{"formula": "Ag5In", "sg": "No. 189", "xc": "SG4", "volume per atom [Å³ per atom]": 17.3}
{"formula": "Ba2SiGe", "sg": "Amm2", "xc": "MACE-MPA-0 (machine-learned potential)", "volume per atom [Å³ per atom]": 32.6}
{"formula": "Rb2SrSn2Se4", "sg": "C2/m", "xc": "DFT (PBEsol)", "remark": "doubtful", "hole eff. mass (directional harmonic avg.) [m₀]": 0.575}
{"formula": "CsSnSbBr6", "sg": "No. 149", "xc": "WC", "calculated direct gap E_g,dir [eV]": 2.481}